Formula	Case	Method	Remark	Result
Si at the (11-22)[1-100] symmetric tilt grain boundary in hcp Ru	one solute atom per 0.95 nm²	DFT-PBEsol	the same calculation in r2SCAN missed its lab check	energy change on moving the solute from a substitutional site in bulk Ru to the most stable segregation site -0.35 eV
fcc nickel	point defect F_i, in the energetically most favorable arrangement on its migration route	RPBE	this method missed its lab check	triply degenerate eigenvalue of the elastic dipole tensor (> 0 for dilatation of the crystal) 18.4 eV